LAK on r²SCAN geometries predicts that an In atom (neighbours O at 2.08, 2.12, 2.12, 2.16 and 2.28 Å; nearest metal In at 3.15 Å; 4.24 Å from the defect) at an O vacancy (charge +1; the missing O was bonded to 2 Ga and 1 Zn; nearest metals Ga at 1.8 Å, Ga at 1.8 Å, Zn at 2.2 Å, Ga at 3.2 Å and In at 3.4 Å) in amorphous InGaZnO4 of low density (5.24 g/cm³) (remark: a learned potential made the glass; this form is never the stable one in HSE06) has a net s spin on the atom (in its PAW sphere) of 0.003 electrons, a net p spin on the atom (in its PAW sphere) of 0.003 electrons and a net d spin on the atom (in its PAW sphere) of 0.001 electrons.
r²SCAN on r²SCAN+rVV10 geometries predicts that a free-standing (001) slab of tetragonal (P42/nmc) HfO$_{2}$ with 4 cation layers (indices w.r.t. 3.6×3.6×5.2 Å cell, O swapped for 2 F on both sides, 2× per side per 25 Å²) (remark: not checked against measurements) has an energy of the crystal that it was cut from relative to the bulk monoclinic (P21/c) phase of 147.5 meV per cation.
harmonic transition-state theory on rev-vdW-DF2 predicts that the surface reaction CH$_{3}$N(CH$_{2}$)CH$_{3}$_ads → CH$_{3}$N(CH)CH$_{3}$_ads + H_ads on NiAl(110), Al/Ni termination (remark: this method missed its lab check on barriers) has a log10 of the forward rate constant in s⁻¹ (200 °C) of 6.8, a log10 of the forward rate constant in s⁻¹ (300 °C) of 7.8, a log10 of the forward rate constant in s⁻¹ (400 °C) of 8.6 and a log10 of the backward rate constant in s⁻¹ (300 °C, per site at unit coverages) of 8.8.
PBEsol on r²SCAN geometries predicts that Co substituting for Si (Co$_{Si}$) in tetragonal WSi$_{2}$ (#139) (rich limits from the elemental reference phases or the onset of spontaneous vacancy formation, neglecting secondary compound phases) (remark: not checked against measurements; may not be converged with the cell's size; the lone guest isn't fully relaxed) has a solution energy (W-rich, Co from bulk Co) of 1.39 eV and a solution energy (Si-rich, Co from bulk Co) of 2.06 eV.
LDA gives CaHfO$_{3}$ with the perovskite structure ((110) film, -2% biaxial epitaxial strain, Pnma, a$_{pc}$ ≤ b$_{pc}$) (remark: the same calculation in PBEsol on the r2SCAN+rVV10 structure missed its lab check) an optical permittivity along a of 4.52, an optical permittivity along b of 4.52 and an optical permittivity along c of 4.40.
HSE06 predicts that an N vacancy near the interface of SiO$_{2}$ on polar GaN surfaces (1.3 Å into the GaN from interface 1, the Ga face, (0001), of GaN against SiO2, at a site bonded to 4 Ga, Fermi level at the VBM of GaN, against N2 molecules) (remark: one site in one model; the defect moves or rebonds away from this site; includes a wider rearrangement of the stack; not converged with the cell's size; not checked against measurements) has a formation energy (charge +3) of -3.39 eV and a formation energy (charge +2) of -1.35 eV.
HSE06 predicts that an O vacancy (charge +1; the missing O was bonded to 3 Ga; nearest metals Ga at 1.7 Å, Ga at 1.9 Å, Ga at 2.6 Å, Zn at 3.4 Å and Ga at 3.4 Å) in amorphous 1:4:1 indium-gallium-zinc oxide (remark: not checked against measurements; a learned potential made the glass) has an energy relative to the mean of the two neighbouring charge states (positive if this form is never stable) of 1.86 eV.
HSE06 on r²SCAN+rVV10 geometries gives zinc blende Ga$_{0.75}$Sc$_{0.25}$N doped with 50% Al on the cation sites (zero stress, one Al$_{24}$Sc$_{12}$Ga$_{12}$N$_{48}$ special quasirandom structure (SQS)) (remark: not checked against measurements) an energy relative to the wurtzite phase of 80.5 meV per formula unit.
rev-vdW-DF2 predicts that Rh(111) slab carrying adsorbed Rh(cyclo[CH$_{2}$CH$_{2}$CHCHCH$_{2}$CHCHCH]) has a shortest bond from adsorbate Rh to surface Rh of 2.50 Å, a longest Rh-C bond length within the adsorbate of 2.25 Å and a longest C-C bond length within the adsorbate of 1.53 Å.
r²SCAN+rVV10 predicts that adsorbed SiF$_{4}$ on rutile TiO$_{2}$(110) after chlorination to 2.6 terminal plus 2.6 bridging Cl per nm² (coverage 0.87 × 10¹⁴ cm⁻², molecular state) (remark: at best metastable, as a reacted form is lower in r2SCAN+rVV10) has a shortest bond from adsorbate F to surface Ti of 2.39 Å and a largest change in Si-F bond length on adsorption of 0.023 Å.
r²SCAN predicts that Co impurity at the Σ9 (114)[1$\bar{1}$0] symmetric tilt grain boundary in body-centered cubic W (lowest-energy interstitial site, one solute atom per 0.85 nm²) (remark: this method missed its lab check) has a segregation energy from a substitutional site in bulk W (negative if bound) of -1.10 eV.
ωB97M-V/SMD//B3LYP-D4 predicts that the first transition state for Sc–O bond cleavage in Sc(OH)F(H$_{2}$O)-OSc(OH)$_{2}$(H$_{2}$O) (Sc$_{2}$O$_{3}$ cluster model) by H$_{3}$PO$_{4}$ in water (3 further explicit waters, etchant at 1 mol/L, a path on which the metal first binds the new group; at this point: Sc-O forms) has a Sc-O Wiberg bond order (bond to the leaving group) of 0.52, an intrinsic atomic orbital charge on the central Sc of 1.51 e, an intrinsic atomic orbital charge on the leaving O of -0.83 e and a Sc-O Wiberg bond order (forming bond) of 0.07.
PBEsol on r²SCAN geometries predicts that a single interstitial Sn atom in a-W$_{2}$N (largest-void insertion with ionic relaxation, mean of the per-site values) (remark: not checked against measurements; a learned potential made the glass; the glass settled further at some sites) has a solution energy (against bulk Sn) of 0.63 eV.
B2GP-PLYP-D3(BJ)//ωB97X-D3(BJ) gives the gas-phase dissociative ionization e⁻ + InH2(hmds) → InH(hmds)⁺ + H + 2 e⁻ (hmds: bis(trimethylsilyl)amido) (remark: not checked against measurements) a thermochemical threshold energy at 0 K of 8.74 eV.
a mean-field microkinetic model on RPBE//rev-vdW-DF2 (worse than guessing on published processes) predicts that Ru thermal ALD process RuOF$_{4}$/1,3-cyclohexadiene on Ru(0001) (doses: 10 Pa for 2 s then 100 Pa for 10 s, with 5 s purges, chd: 1,3-cyclohexadiene) (remark: this model missed its lab check; no growth of Ru, with solid RuO2 favoured; that may be false, as this functional puts deposition too far uphill) has a net Ru growth per cycle (100 °C) of 0.00 atoms/nm², a net Ru growth per cycle (200 °C) of 0.00 atoms/nm² and a net Ru growth per cycle (300 °C) of 0.00 atoms/nm².
scalar-relativistic Hartree-Fock gives an isolated pair of neutral Na and Nb atoms (lowest electronic state found, head-on collision, by centre-of-mass energy) (remark: not checked against measurements) a distance of closest approach (at 1 eV) of 2.363 Å, a distance of closest approach (at 3 eV) of 1.995 Å, a distance of closest approach (at 10 eV) of 1.574 Å, a distance of closest approach (at 30 eV) of 1.278 Å, a distance of closest approach (at 100 eV) of 0.960 Å and a distance of closest approach (at 300 eV) of 0.700 Å.